First-principles data

## InPdAu6 (I4/mmm)
DFT (LDA) results
remark: doubtful: it includes the strain energy of another functional's geometry
enthalpy of formation: -0.13 eV per atom